hexagonal close-packed Li, substitutional Zn (Zn_Li), 1 out of 36
functional: revPBE
remark: doubtful: it includes the strain energy of another functional's geometry
energy of substitution: -0.4 eV

In3Ga2As5 [Cm], neutral As vacancy (next to 3 Ga and 1 In), 30-atom cell
functional: HSEsol
remark: doubtful
net μ_spin per cell: 0.003 μ_B
largest on-site spin moment: 0.001 μ_B

Na₆TlBi [R3̄m]
functional: LDA
DOS near EF (about ±0.4 eV): 0.382 states/eV per atom

WMo₃S₄Se₄ [P3m1], neutral Mo vacancy (V_Mo) (site 1 of 3), 36-atom cell, μi = μi(pure element)
functional: MACE-MPA-0+D3(BJ) (machine-learned potential)
defect formation enthalpy ΔHf: 4.5 eV

ScInN2 [P3m1], C substituting for N (next to 3 In and 1 Sc), 1 in 18
functional: PBE
net μ_spin per cell: 1 μ_B
largest on-site spin moment: 0.424 μ_B

C [Fd3̄m], substitutional B (B_C), 1 out of 32
functional: SevenNet-l3i5 (machine-learned potential)
energy of substitution: 1.0 eV

ordered Mg0.2Zn0.8S0.2Se0.8 [R3m], B at the Zn position (site 2 of 4), site fraction 1/12
functional: PBE
remark: doubtful: it includes the strain energy of another functional's geometry
energy of substitution: 3.4 eV

HfTaB₂(110) surface [P4/mmm], 9.3 Å thick film
functional: LDA
DOS near EF (about ±0.2 eV): 0.600 states/eV per atom